PBE predicts that Bi substituting for Ta (3-fold site) in TaTiN2 (P-6) (11.1% Bi) has an electronic DOS in a window of about ±0.4 eV centered on the Fermi energy of 0.346 states/eV per atom.
PBEsol gives the (010) surface of TaWSi4 (Cmmm) (12.0 Å film) an average distance from each atom to its closest neighbor of 2.565 Å, a height difference between the highest and lowest nuclei in the film of 10.38 Å and a shortest interatomic distance of 2.541 Å.
PBE gives SnSi2O6 (C2) a lattice parameter along the a axis of 9.356 Å, a cell parameter along the b axis of 4.961 Å, a unit cell dimension c of 5.762 Å, a mass density of 3.364 g/cc, an average distance from each atom to its closest neighbor of 1.676 Å and a lattice parameter β (conventional cell) of 90.66 °.
PET-OMAD-S (machine-learned potential) gives WHfN2 (P-6m2) a volume of 10.8 Å3/atom.